Computed values

| compound | case | functional | remark | net Bader charge of the silicon atom under attack [e] | q_Bader(leaving N) [e] |
|---|---|---|---|---|---|
| amorphous SiBCN with 8% H (modelled as Si28B24N54C8H10) | reaction Si-N + HBr → Si-Br + H-N of one molecule with one Si-N bond, at one 1.76 Å bond picked for a low transition state, with the attacked Si bonded to 4 N, and the leaving N to 1 H and 2 Si at angles of 123° and 123° to the bond, before the molecule comes | r2SCAN+rVV10 | the glass is a bond-switching model | 3.05 | -1.98 |